Computed values

We ran GW (G₀W₀@PBEsol) on hexagonal KBaSb (P6_3/mmc, no. 194) and found that its calculated smallest direct gap is 0.939 eV.

When the (111) surface of Y6In2N (Fm-3m) (5.5 Å film) is calculated with r²SCAN+D3(BJ)-ATM, the density of states within about 0.2 eV of the Fermi level is 1.202 states/eV per atom.

When a Sb dopant on a S site (site 6 of 6) in trigonal HfZrTiS6 (P3m1, no. 156) (substitution level 1/24) is calculated with MS1 (remark: doubtful: the moment doesn't fit the electron count, so bands are partly filled on this k-mesh), the calculated widest gap near the Fermi level is 0.301 eV and the calculated gap between filled and empty levels is 0.000 eV.

We ran hybrid DFT (HSE06) on the neutral C interstitial in cubic CaCu7O12 (Im-3, no. 204) (40-atom host supercell) and found that its density of states within about 0.4 eV of the Fermi level is 0.203 states/eV per atom.